1. ReTaB [Pmma]: r2SCAN meta-GGA density 16.78 g/cm³, energy above competing phases 11 meV/atom, cohesive energy 7.86 eV/atom, states at Fermi level 0.36 per eV per atom
2. IrGe [P63/mmc]: r2SCAN meta-GGA density 13.60 g/cm³, cohesive energy 5.78 eV/atom, states at Fermi level 0.341 per eV per atom
3. Ru3S5F2 [P21]: r2SCAN+rVV10 density 5.70 g/cm³, energy above competing phases 41 meV/atom, cohesive energy 4.72 eV/atom
4. V2HfO5 [P21/c]: r2SCAN+U density 6.80 g/cm³, energy above competing phases 28 meV/atom
5. TiCaF4 [R-3m]: r2SCAN+U density 3.66 g/cm³, energy above competing phases 11 meV/atom
6. Y2Ge3N4 [P2221]: r2SCAN meta-GGA density 5.59 g/cm³, energy above competing phases 171 meV/atom, cohesive energy 5.10 eV/atom, states at Fermi level 0.09 per eV per atom
7. Zn2Mg2SiN4 [Pbca], treated as non-magnetic: r2SCAN meta-GGA density 4.35 g/cm³, cohesive energy 4.09 eV/atom
8. Co2SrGeO6 [Pnma]: r2SCAN+U density 6.02 g/cm³